Computed values

With LDA, we obtain for trigonal Nb₂Te [P-3m1, #164] a density of states N(E) averaged over approximately EF ± 0.2 eV of 0.990 states/eV per atom. With WC, we obtain for hexagonal C₂HfNb [P-6m2, #187] a density of states N(E) averaged over approximately EF ± 0.2 eV of 0.708 states/eV per atom and a Fermi velocity averaged over the Fermi surface of 2.973 10⁵ m/s.